Computed values

[PBE] GaSb, neutral Ga-on-Sb antisite, 32-atom host supercell: mean radial displacement of the defect's first coordination shell (positive outward) = -0.202 Å, maximum atomic displacement in the host lattice = 0.202 Å
[r2SCAN] ordered Ga0.6Al0.4As0.2Sb0.8 [Imm2], neutral Sb monovacancy (site 1 of 4), 50-atom host supercell: mean radial displacement of the defect's first coordination shell (positive outward) = -0.167 Å, maximum atomic displacement in the host lattice = 0.684 Å
[PBE] NbC [P63/mmc], neutral Nb vacancy, 36-atom cell: mean radial displacement of the defect's first coordination shell (positive outward) = 0.043 Å, maximum atomic displacement in the host lattice = 0.070 Å
[r²SCAN+rVV10] TaMo2ReS8 [Pmm2], neutral S monovacancy (site 2 of 4), 24-atom host supercell: mean radial displacement of the defect's first coordination shell (positive outward) = -0.030 Å, maximum atomic displacement in the host lattice = 0.044 Å
[PBE] TiVO4 [Cmmm], neutral O monovacancy (next to 1 Ti and 2 V), 24-atom host supercell: mean radial displacement of the defect's first coordination shell (positive outward) = 0.341 Å, maximum atomic displacement in the host lattice = 0.409 Å
[PBEsol] CoFe [Cmmm], neutral Fe monovacancy, 32-atom host supercell: mean radial displacement of the defect's first coordination shell (positive outward) = -0.052 Å, maximum atomic displacement in the host lattice = 0.070 Å
[PBE+D3(BJ)] In3GaSe3S [P3m1], neutral S-on-Se antisite (site 1 of 3), 32-atom cell: mean radial displacement of the defect's first coordination shell (positive outward) = -0.029 Å, maximum atomic displacement in the host lattice = 0.030 Å
[PBEsol] Hf2Zr2N3 [R3m], neutral N vacancy (site 3 of 3), 28-atom cell: mean radial displacement of the defect's first coordination shell (positive outward) = 0.037 Å, maximum atomic displacement in the host lattice = 0.067 Å
[PBEsol] ordered Ge1.5Si1.5N4 [Pm], neutral N monovacancy (site 7 of 8), 28-atom host supercell: mean radial displacement of the defect's first coordination shell (positive outward) = -0.138 Å, maximum atomic displacement in the host lattice = 0.192 Å
[PBE] ordered InSb0.75As0.25 [P-43m], neutral Sb-on-As antisite, 32-atom host supercell: mean radial displacement of the defect's first coordination shell (positive outward) = 0.143 Å, maximum atomic displacement in the host lattice = 0.143 Å
[PBEsol] ordered Hf0.75Zr0.25O2 [Amm2], neutral Hf monovacancy (site 1 of 2), 24-atom host supercell: mean radial displacement of the defect's first coordination shell (positive outward) = 0.064 Å, maximum atomic displacement in the host lattice = 0.304 Å
[PBEsol] ordered Sc0.5In0.5N [P4/mmm], neutral Sc monovacancy, 32-atom host supercell: mean radial displacement of the defect's first coordination shell (positive outward) = 0.147 Å, maximum atomic displacement in the host lattice = 0.157 Å
[r2SCAN] Li2CuMoWO8 [P1], neutral Cu-on-Li antisite (site 2 of 2), 26-atom host supercell: mean radial displacement of the defect's first coordination shell (positive outward) = -0.027 Å, maximum atomic displacement in the host lattice = 0.083 Å
[PBEsol] SnGe2SSe2 [P3m1], neutral Se-on-S antisite, 24-atom cell: mean radial displacement of the defect's first coordination shell (positive outward) = 0.049 Å, maximum atomic displacement in the host lattice = 0.072 Å
[r2SCAN] Sc5Ta5Ge6 [Pm], neutral Sc monovacancy (site 4 of 4), 32-atom host supercell: mean radial displacement of the defect's first coordination shell (positive outward) = -0.012 Å, maximum atomic displacement in the host lattice = 0.244 Å
[r2SCAN] K6Si2O7 [P21/c], neutral O monovacancy (site 2 of 4), 30-atom host supercell: mean radial displacement of the defect's first coordination shell (positive outward) = -0.107 Å, maximum atomic displacement in the host lattice = 0.127 Å
[PBEsol] CdMnS2 [R3m], neutral Cd monovacancy, 28-atom host supercell: mean radial displacement of the defect's first coordination shell (positive outward) = -0.115 Å, maximum atomic displacement in the host lattice = 0.197 Å
[PBE] ordered ZrAs1.5P0.5 [Pm], neutral As monovacancy (site 4 of 6), 24-atom host supercell: mean radial displacement of the defect's first coordination shell (positive outward) = 0.006 Å, maximum atomic displacement in the host lattice = 0.139 Å
[PBE] CdHfO3 [Cm], neutral Hf monovacancy (7-fold site), 30-atom host supercell: mean radial displacement of the defect's first coordination shell (positive outward) = 0.326 Å, maximum atomic displacement in the host lattice = 1.055 Å
[PBEsol] GeC [P3m1], neutral C monovacancy (site 3 of 5), 30-atom host supercell: mean radial displacement of the defect's first coordination shell (positive outward) = -0.073 Å, maximum atomic displacement in the host lattice = 0.079 Å
[PBE] ordered K0.5Li0.5Ti2O4 [F-43m], neutral O monovacancy (3-fold site), 28-atom host supercell: mean radial displacement of the defect's first coordination shell (positive outward) = 0.243 Å, maximum atomic displacement in the host lattice = 0.571 Å
[PBE] ordered Cs0.5Rb0.5GaS2 [C2], neutral Rb monovacancy, 32-atom host supercell: mean radial displacement of the defect's first coordination shell (positive outward) = 0.142 Å, maximum atomic displacement in the host lattice = 0.335 Å
[PBE] chalcopyrite CuGaSe2, neutral Ga monovacancy, 32-atom host supercell: mean radial displacement of the defect's first coordination shell (positive outward) = -0.114 Å, maximum atomic displacement in the host lattice = 0.164 Å
[PBEsol] half-Heusler MgAuSn [F-43m], neutral Sn monovacancy, 24-atom host supercell: mean radial displacement of the defect's first coordination shell (positive outward) = 0.098 Å, maximum atomic displacement in the host lattice = 0.098 Å
[r2SCAN] shandite-type Rh3Pb2Se2, neutral Se monovacancy, 28-atom host supercell: mean radial displacement of the defect's first coordination shell (positive outward) = -0.061 Å, maximum atomic displacement in the host lattice = 0.193 Å
[LDA] PbBi2ZrO6 [R3], neutral Bi monovacancy (site 1 of 2), 30-atom host supercell: mean radial displacement of the defect's first coordination shell (positive outward) = 0.386 Å, maximum atomic displacement in the host lattice = 0.602 Å
[PBEsol] CuPt-ordered InGaSb2 [R3m], neutral Ga vacancy, 28-atom cell: mean radial displacement of the defect's first coordination shell (positive outward) = -0.346 Å, maximum atomic displacement in the host lattice = 0.643 Å
[PBEsol] Ge5Si2C [P3m1], neutral C-on-Si antisite (site 1 of 2), 32-atom host supercell: mean radial displacement of the defect's first coordination shell (positive outward) = -0.280 Å, maximum atomic displacement in the host lattice = 0.302 Å
[PBE] hexagonal FeGe, neutral Ge monovacancy (site 2 of 2), 36-atom host supercell: mean radial displacement of the defect's first coordination shell (positive outward) = 0.011 Å, maximum atomic displacement in the host lattice = 0.149 Å
[PBE] ordered Mg0.5Cd0.25Zn0.25O [P1], neutral Zn monovacancy (site 1 of 2), 32-atom host supercell: mean radial displacement of the defect's first coordination shell (positive outward) = 0.230 Å, maximum atomic displacement in the host lattice = 0.332 Å
[PBEsol] ordered Sn0.5Si0.5O2 [P-421m], neutral Si monovacancy, 24-atom host supercell: mean radial displacement of the defect's first coordination shell (positive outward) = 0.134 Å, maximum atomic displacement in the host lattice = 0.379 Å
[rev-vdW-DF2] ordered Sn0.5Ge0.5S0.5Se0.5 [Pm], neutral S monovacancy (next to 3 Ge), 32-atom host supercell: mean radial displacement of the defect's first coordination shell (positive outward) = -0.287 Å, maximum atomic displacement in the host lattice = 0.548 Å